DFT results

PtZnGa (P42/mmc) by r2SCAN → density ρ 10.60 g/cc, energy relative to the most stable decomposition products 32 meV/atom, cohesion energy 3.87 eV/atom, electronic DOS g(EF) 0.37 per eV per atom
MoTeSe (No. 186) by rev-vdW-DF2 → density ρ 7.35 g/cc, energy relative to the most stable decomposition products 21 meV/atom